Calculated properties

Al5CoMn in P4/mmm, (112) facet by r²SCAN -> workfunction 4.50 eV
Sn2AuP in R-3m by r²SCAN -> ρ 8.72 g/cm^3, formation energy with respect to competing phases 35 meV/atom, E_coh 3.39 eV per atom, DOS at the Fermi level 0.30 per eV per atom
ScTi9N9 in P-1, (-121) surface by GGA-PBEsol -> surface energy per unit area 1.60 J/m^2
Nb2Ta3Ti in Cmmm, (100) facet by GGA-PBEsol -> workfunction 4.71 eV
orthorhombic PtSi in Pnma by r²SCAN -> shear modulus 77 GPa, Young modulus 202 GPa
CoMoB2 in Pnma, (102) facet, NM calculation by r²SCAN -> surface energy per unit area 3.01 J/m^2
Au7La3Ge4 in C2/m, (100) facet by r²SCAN -> surface energy per unit area 0.89 J/m^2
AlZr4C2 in Cmcm, (001) facet by r²SCAN -> workfunction 3.57 eV
BiCsO2 in C2/c by r²SCAN -> ρ 6.32 g/cm^3, formation energy with respect to competing phases -16 meV/atom, E_coh 3.62 eV per atom
antifluorite Be2C by r²SCAN -> ρ 2.47 g/cm^3, formation energy with respect to competing phases -289 meV/atom, E_coh 5.36 eV per atom [observed: density 2.437 g/cm³ (CaF2 type, X-ray), cohesive energy 5.12 eV per atom (cubic, atomization energy from thermochemical data at 298 K)]
NiCu2O3 in Pmmn, (011) facet by r²SCAN (remark: may be polar) -> surface energy per unit area 0.92 J/m^2
tetragonal FeZr2 by GGA-PBEsol -> ρ 7.35 g/cm^3, formation energy with respect to competing phases 6 meV/atom, DOS at the Fermi level 0.93 per eV per atom
BiNaO2 in C2/c by r²SCAN+rVV10 -> ρ 7.25 g/cm^3, formation energy with respect to competing phases -34 meV/atom, E_coh 3.87 eV per atom
HfTi7N8 in Fm-3m by r²SCAN -> average volume per atom 9.8 Å³ per atom
InPdEr in P-62m by r²SCAN -> E_f -0.91 eV per atom
Nb2F5 in Im-3m by r²SCAN+rVV10 -> calculated electronic band gap 0.31 eV